We ran r2SCAN+rVV10 on the reaction Si-O + HF → Si-F + H-O of one molecule with one Si-O bond in borosilicate glass with four B to 15 Si (modelled as Si30B8O72) (at one 1.63 Å bond picked for a low transition state, with the attacked Si bonded to 4 O, and the leaving O to 2 Si at an angle of 133° to the bond) (remark: the glass is a bond-switching model) and found that its zero-point correction to the energy of the molecule beside the bond before it reacts (relative to the free gas and the empty glass) is 0.07 eV, its zero-point correction to the transition-state energy (relative to the free gas and the empty glass) is 0.00 eV and its zero-point correction to the reaction energy (from the free gas and the empty glass) is 0.10 eV.
We ran RPBE//rev-vdW-DF2 on surface decomposition of SiIOCH(CH₃)₂* to SiOCH(CH₃)₂* + I* on the Si termination of TiSi₂(111) in the C54 phase (remark: no saddle, as the path falls straight to the products) and found that its energy of the proposed path's top above the adsorbed reactant is 0.60 eV.
We ran HSE06 ΔSCF on r2SCAN+rVV10 geometries on a Zr atom (in C4H14N3Zr; bonded to 3 N, and to 2 O of the surface) of the adsorbed product of the step O-Zr(NMe2)3* + NH3 → O-Zr(NH2)(NMe2)2* + HNMe2 (earlier: Zr(NMe2)4 binds at O-H and loses NMe2 as HNMe2) on α-cristobalite SiO2(101) with 4.9 single silanols per nm² (coverage 0.61 per nm²) (remark: not checked against measurements; the product may have lower forms; less sure for a transition metal in a compound) and found that its core-level Zr 3d5/2 binding-energy shift (relative to Zr bonded to 4 N in gaseous Zr(NMe2)4) is 1.02 eV.
When interstitial H in amorphous InGaZnO4 (cooled at 270 K/ps) (168-atom sample no. 8, Fermi level at the conduction band minimum, against ½H2) is calculated with HSE (remark: a learned potential made the glass; the activation energy is too high, to judge by measurements), the lowest formation energy plus long-range migration barrier (charge +1) is 0.27 eV.